Computed values

According to CCSD(T)//ωB97X-D3(BJ), the gas-phase dissociation PH(NMe2) → PH + NMe2 (remark: not checked against measurements) has a bond dissociation energy at 0 K of 2.90 eV.
According to r2SCAN-D4//ωB97X-D3(BJ), the gas-phase dissociation PhPO3H2 → C6H6O3P (SMILES [O]P(=O)(O)c1ccccc1) + H (parent molecule: phenylphosphonic acid) (remark: not checked against measurements) has a bond dissociation energy at 0 K of 4.41 eV.
According to ωB97M-V//ωB97X-D3(BJ), the gas-phase dissociation BMe → B + CH3 (remark: not checked against measurements) has a bond dissociation energy at 0 K of 4.05 eV.
At the r2SCAN-D4//ωB97X-D3(BJ) level, gas-phase SbFBr fragmenting into SbBr and atomic fluorine (remark: not checked against measurements) shows a bond dissociation energy at 0 K of 4.34 eV.
At the PBE0-D3(BJ)//ωB97X-D3(BJ) level, gas-phase CFBrI fragmenting into CFBr and atomic iodine (remark: not checked against measurements) shows a bond dissociation energy at 0 K of 1.56 eV.
At the B2GP-PLYP-D3(BJ)//ωB97X-D3(BJ) level, the gas-phase dissociation SnF4(SMe2) → SnF4 + Me2S (remark: not checked against measurements) shows a bond dissociation energy at 0 K of 1.03 eV.
According to r2SCAN-D4//ωB97X-D3(BJ), gas-phase CHI2 fragmenting into CHI and atomic iodine (remark: not checked against measurements; a ground state's spin is unsure) has a bond dissociation energy at 0 K of 2.75 eV.
According to PBE0-D3(BJ)//ωB97X-D3(BJ), the gas-phase dissociation W(NtBu) → W + NtBu (remark: not checked against measurements; a ground state's spin is unsure) has a bond dissociation energy at 0 K of 4.97 eV.